Calculated properties

Task: estimate the r2SCAN+rVV10 result for the ζ-Fe2N-type Mo2C(111)–Mg(0001) interface.
Answer: work of separation 2.71 J/m², work of adhesion (at most twice the metal's surface energy) 1.33 J/m², contact angle 0 degrees and spacing 1.32 Å

Q: What does r2SCAN+rVV10 give for P63/mmc AuSn(0001) on Fdd2 Au2O3(010), fit 2?
A: The shortest distance across is 2.08 Å and the interface dipole is -1.92 eV.

Q: What does r2SCAN with hybrid band edges give for amorphous Ge0.7Si0.3O2 on GaN (remark: a learned potential made the glass; this method failed a lab check: barrier for electrons)?
A: The electron barrier is 1.62 eV.

Task: estimate the r2SCAN+rVV10 with HSE06 band edges result for P63/mmc C(0001) on R-3m Ba3As2O8(0001) (remark: this method failed a lab check: a barrier's change between two metals on one substrate).
Answer: electron barrier 4.87 eV and hole barrier 1.40 eV

Q: What does r2SCAN+rVV10 give for a cubic LaRh2(111)/rhombohedral MoS2(0001) junction (remark: this method failed a lab check: work of separation)?
A: The work of separation is 1.75 J/m².

Task: estimate the r2SCAN+rVV10 with HSE06 band edges result for Fm-3m NaCl(110) on R-3m RbLaO2(10-14).
Answer: valence offset (film less substrate) -1.94 eV and conduction offset (film less substrate) -0.000332 eV

Task: estimate the r2SCAN+rVV10 result for Im-3m Ta(110) on P41212 SiO2(100).
Answer: shortest distance across 1.96 Å

Task: estimate the r2SCAN+rVV10 with HSE06 band edges result for orthorhombic Si2CN4(100)/orthorhombic GeAsSe(001).
Answer: valence offset (film less substrate) -1.42 eV and conduction offset (film less substrate) 2.07 eV

Task: estimate the r2SCAN+rVV10 result for a hcp Os(0001)/rhombohedral Bi2Se3(0001) junction.
Answer: shortest distance across 2.52 Å and interface dipole 0.751 eV

Q: What does r2SCAN+rVV10 with HSE06 band edges give for hexagonal MoSe2(0001)/rhombohedral MgPdF6(0001)?
A: The valence offset (film less substrate) is 3.70 eV and the conduction offset (film less substrate) is 0.860 eV.

Q: What does r2SCAN+rVV10 with HSE06 band edges give for Pnnm PtO2(010) on Fd-3m La2Zr2O7(110)?
A: The valence offset (film less substrate) is 0.258 eV and the conduction offset (film less substrate) is -3.18 eV.

Task: estimate the r2SCAN+rVV10 result for a monoclinic TaSe3(10-1)/rhombohedral RbLuO2(0001) junction (remark: this method failed a lab check: work of separation).
Answer: work of separation 0.477 J/m²

Q: What does r²SCAN give for TaTc (space group Pm-3m)?
A: The formation energy is -0.58 eV/atom.

Task: estimate the r2SCAN+rVV10 result for a SiC(110) [F-43m]/rhombohedral Bi2Se3(0001) junction.
Answer: work of separation 0.635 J/m², shortest distance across 2.04 Å and interface dipole 0.399 eV

Task: estimate the r²SCAN result for Hf0.6Tb0.4O1.8/4H-SiC (remark: a learned potential made the glass).
Answer: insulator density 8.57 g/cm³ and insulator's optical permittivity 3.98

Task: estimate the r2SCAN+rVV10 result for a tetragonal CdZnTe2(100) [zincblende (110)]/tetragonal GeO2(110) junction.
Answer: work of separation 0.848 J/m², shortest distance across 2.26 Å and interface dipole -0.952 eV